Simulation summary

crystal  system  functional  remark  diffusion barrier (highest point on the lowest-barrier path through the glass, relative to the lowest-energy site) [eV]
a-SiCN:H with 21 at.% H (modeled as Si46N32C26H28)  one Xe atom, at the bottleneck in one periodic cell, closest contact 2.54 Å between Xe of the gas and H of the glass, opening centred 2.21 Å from the nearest atom of the undisturbed structure  PBE0-D3(BJ) on r2SCAN+rVV10 geometries  not checked against measurements; the glass is a bond-switching model; bonds of the glass change; the gas only turns or shifts at the saddle; counted from a lower form of the glass  4.54
Si30C10O55H30 model of organosilicate glass (SiCOH) with a methyl-to-silicon ratio of 1:3  one NO molecule, at the bottleneck in one periodic cell, closest contact 2.37 Å between N of the gas and H of the glass, opening centred 1.45 Å from the nearest atom of the undisturbed structure  PBE0-D3(BJ) on r2SCAN+rVV10 geometries  not checked against measurements; the glass is a bond-switching model; the search can miss sites where the gas takes an electron or reacts; a lower site may be missing  0.64